Calculated properties

PBEsol (partly with r2SCAN force constants) + T-matrix predicts that C at an interstitial site in ZB InP (charge +2) (remark: not checked against measurements; the defect's scattering is probably a little low; a charged defect's resonance can depend on the cell's size; from a small supercell, whose images affect the defect strongly) has a lowest phonon resonance frequency (sharp or broad resonance) in the scattering phase shifts of 1.1 THz.